Calculated properties

* Re1 S2 Ta1 Te2 (space group P3m1, trigonal), biaxial ε_∥ = +1.5%, (0001) plane: r2SCAN+rVV10 density of states within about 0.2 eV of the Fermi level 0.778 states/eV per atom